[PBEsol on HSE06 geometries] rutile TiO2 [P42/mnm], F on O's site next to Mg on Ti's site, charge 0, spin 1/2, about C1 symmetry (remark: this charge is never the stable one): net unpaired spin on all fluorine atoms combined = 0.00 electrons, net unpaired spin on all magnesium atoms combined = 0.00 electrons, net unpaired spin on all oxygen atoms combined = 1.09 electrons, net unpaired spin on all titanium atoms combined = -0.09 electrons
[HSE06 on r2SCAN geometries] 3C-SiC (F-43m) with Cd on 3.12% of the C sites (1.5×10²¹ cm⁻³), periodic array of neutral dopants, at the undoped r2SCAN lattice, no spin-orbit coupling (remark: not checked against measurements; a negative gap means that bands overlap): calculated Eg between filled and empty bands (doped supercell, sampled k-points) = -0.319 eV
[harmonic transition-state theory on RPBE//rev-vdW-DF2] Ru(acac)2(CO)2* → Ru(acac)2(CO)* + CO* on Zn-modified Ru(0001) (Zn coverage 15.7 nm⁻²), 1.59 nm² cell, acac: acetylacetonate (remark: may be too fast, as any rise to the separated fragments isn't counted): log10 γ at 300 °C, γ = reaction probability per gas-surface collision = -37.9
[HSE06] HfO2/SiO2 on Si(001), O atom (bonded to 3 Hf at 1.99 to 2.68 Å; 2.5 Å from the defect's centre; 3.3 Å into the amorphous HfO2 from the SiO2/HfO2 interface nearest the channel's upper face) at an O vacancy (charge 0; 1.6 Å into the amorphous HfO2 from the SiO2/HfO2 interface nearest the channel's upper face) in a stack (remark: one small model of the interface; atoms move off their sites; the defect has rebonded away from its first site): q_O (IAO, ground state) = -0.78 e